Simulation summary

When a free-standing (110) nanofilm (thickness 0.75 nm) of cobalt disilicide (CoSi<sub>2</sub>) (Fm-3m) (4 monolayers) is calculated with PBEsol on rescaled r²SCAN geometries (remark: not checked against measurements), the energy per atom relative to the bulk crystal at 0 K is 0.413 eV atom⁻¹ and the effective surface energy γ<sub>eff</sub> at 0 K (excess energy per nominal area) is 1.99 J/m^2.
We ran B3LYP-D4/C-PCM on the aqueous cleavage of the Si-O bond of Si(CH=CH2)(OH)2-OSiH3 (a cluster model of a low-k film or a silane's monolayer) by HF (3 further explicit waters, etchant at 1 mol/L, associative path) (remark: this method missed its lab check) and found that its increase in Gibbs energy at 25 °C across the pair of points setting the barrier in ωB97M-V is 65.9 kJ mol⁻¹.
We ran optB88-vdW//rev-vdW-DF2 on CH<sub>3</sub>CHCH* → CH<sub>3</sub>CCH* + H* on Ru(10-15) (remark: the same calculation in rev-vdW-DF2 missed its lab check) and found that its intrinsic activation energy of the surface step, from the adsorbed reactant is 0.17 eV.
We ran optB88-vdW//rev-vdW-DF2 on the AlF adsorbate on the Al/Ir-terminated IrAl(110) facet (remark: the same calculation in rev-vdW-DF2 missed its lab check on binding energies) and found that its harmonic Gibbs free energy of adsorption at 10 Pa and 200 °C is -1.90 eV, its harmonic Gibbs free energy of adsorption at 10 Pa and 300 °C is -1.67 eV and its harmonic Gibbs free energy of adsorption at 10 Pa and 400 °C is -1.44 eV.
When an O atom (bonded to 1 In and 3 Zn; 3.06 Å from the defect) at interstitial H (charge +1; as a hydroxyl; nearest metals Zn at 2.5 Å, Zn at 2.5 Å, Zn at 2.6 Å, Zn at 2.7 Å and Zn at 2.8 Å) in In-Zn-O in the amorphous phase (In:Zn at. ratio 1:5) is calculated with r²SCAN (remark: such values missed their lab check; a learned potential made the glass; includes a lasting rearrangement of the glass; the sign means little, as η is near 1), the ¹⁷O C_Q is 3.15 MHz and the asymmetry parameter of the nuclear quadrupole interaction is 0.99.
We ran CCSD(T)//ωB97X-D3(BJ) on the gas-phase dissociation AlMe2Et → AlMe2 + C2H5 (remark: not checked against measurements) and found that its bond dissociation energy D_0 is 3.30 eV.
When the reaction O-H* + (O)2ZrCl2* → (O)3ZrCl* + HCl (later ligand exchange; following O-H* + ZrCl4 → O-ZrCl3* + HCl and then O-H* + O-ZrCl3* → (O)2ZrCl2* + HCl; the grafted Zr is bonded to two O and one OH of the surface) on amorphous SiO<sub>2</sub> with an areal OH density of 4.1 groups/nm² (1.45 nm² surface cell) is calculated with HSE06-D3(BJ)//r²SCAN+rVV10 (remark: not checked against measurements; one patch of a glass that a learned potential made), the reaction energy with products at infinite separation is 1.29 eV, the reaction energy to the adsorbed products, before desorption is 0.73 eV and the desorption energy of the volatile product is 0.56 eV.
We ran PBEsol on an adsorbed Cu cluster of 5 atoms on fluorinated alpha-Al<sub>2</sub>O<sub>3</sub> (0001) having 15.3 F/nm² in bridging positions (no chemical reaction with the support) (remark: the same calculation in r2SCAN+rVV10 missed its lab check; the program warned about an electronic state) and found that its energy of the heaped or upright form less the flat-lying form is -0.07 eV.
When TiSi<sub>2</sub> (Strukturbericht C54), (131) twin boundary, Al on Ti site (1 solute atom per 0.73 nm², axes chosen with a < b < c) is calculated with PBEsol (remark: not checked against measurements), the Rice-Wang change in work of separation per solute atom, solute left in its as-cleaved position (negative if embrittling) is -0.37 eV.
We ran HSE06 on r²SCAN geometries on a Ga atom (neighbours O at 1.79, 1.84, 1.87 and 1.87 Å; nearest metal Zn at 3.02 Å; 4.48 Å from the defect) at an O vacancy (charge +1; the missing O was bonded to 3 Ga; nearest metals Ga at 1.6 Å, Ga at 2.3 Å, Ga at 2.5 Å, Ga at 2.9 Å and Ga at 3.3 Å) in Ga-Zn-O in the amorphous phase (Ga:Zn at. ratio 5:1) (remark: a learned potential made the glass; it may ionize in a larger cell; this form is never the stable one in HSE06) and found that its integrated s spin density within the atom's PAW sphere is 0.004 electrons, its l = 1 projected spin population in the atom's PAW augmentation sphere is 0.003 electrons and its d spin density integrated over the atom's PAW sphere is 0.001 electrons.
When gaseous In(SiH3)3⁺ (doublet, cation of: tris(silyl)indium) is calculated with ωB97X-D3(BJ), the vibrational zero-point energy is 2.019 eV.
We ran CCSD(T)//ωB97X-D3(BJ) on gaseous CF2ICF2I (name: tetrafluoro-1,2-diiodoethane) and found that its ionisation energy (vertical) is 10.06 eV.
When a Cl atom (bonded to 3 Cu of the surface) of reacted POCl3 (split into Cl2OP (on Cu) and Cl (on Cu)) on clean Cu(111) (areal coverage of 1.14 per square nanometer) is calculated with r²SCAN ΔSCF on r²SCAN+rVV10 geometries (remark: its lab check passed, but had no case like this; other products may be lower), the binding energy of the Cl 2p3/2 photoemission line (zero at the Fermi level, calibrated using one measured line) is 198.30 eV.
We ran LC-ωPBE-D3(BJ)/SMD//B3LYP-D4 on the aqueous cleavage of the Ti-O bond of Ti(OH)3-OTi(OH)3 (a cluster model of TiO2) by NH2OH (by its O) (3 further explicit waters, etchant at 1 mol/L, an alternative to the lowest path found, a path on which the metal first binds the new group) (remark: this method missed its lab check; the metal has fewer neighbors than in many solids, so may react far more easily than its film; the metal may hold too few waters; ωB97M-V's barriers on metals are below measured ones; forms with a further bridge, which can be much lower, were left out) and found that its maximum Gibbs energy rise from the reactants or any minimum to a later transition state at 25 °C is 38.2 kJ mol⁻¹.
We ran ωB97X-D3(BJ) on gaseous AlCl(NMe2) (name: chloro(dimethylamido)aluminium) and found that its distance between Al and Cl is 2.118 Å, its distance between Al and N is 1.774 Å and its Cl-Al-N bond angle is 117 deg.
When antisite Ga on the As sublattice in CuAu-type InGaAs<sub>2</sub> (In and Ga in alternate (001) planes (the real alloy is mostly random), charge 0, atom: In with 3 As at 2.61 to 2.74 Å and 1 Ga at 2.75 Å, 2.7 Å from the defect) is calculated with PBEsol ΔSCF on r²SCAN geometries (remark: such values missed their lab check, which had only other elements; one k-point can split like atoms by about 0.3 eV; less sure, as charge may have moved towards the hole), the In 3d BE shift vs. pristine crystal is -0.14 eV.